At the LDA level, the perovskite compound RbNbO3 (stress-free, space group Amm2, pseudocubic axes a ≤ b ≤ c) (remark: not checked against measurements; the perovskite cell is probably only metastable; the structure is a saddle, not a minimum) shows a site-averaged Nb polar displacement δa of 0.000 angstrom, a mean Nb polar displacement along the b axis of 0.125 angstrom and a c component of the average Nb polar displacement of 0.125 angstrom.